DFT results

r²SCAN predicts that Ru_Al at the Σ5(210)[001] STGB in RuAl (CsCl structure) (0.84 solute atoms per nm²) (remark: not checked against measurements) has a segregation energy at the most favourable site relative to the corresponding bulk RuAl site, negative if bound of -0.53 eV.